Simulation summary

| formula | system | theory | remark | N 1s CLS relative to N coordinated to 3 F in an isolated NF₃ molecule [eV] |
|---|---|---|---|---|
| fluorinated monoclinic HfO2(001), with 7.6 bridging F per nm² | N atom (bonded to 3 F, and to Hf of the surface) of intact adsorbed NF3, coverage 0.95 per nm² | PBEsol ΔSCF on r²SCAN+rVV10 geometries | not checked against measurements; one of several forms of this termination; the surface is metastable, as it has a lower form; at best metastable, as a reacted form is lower; less sure, as electrons probably drifted into a level that the hole pulls down | -0.67 |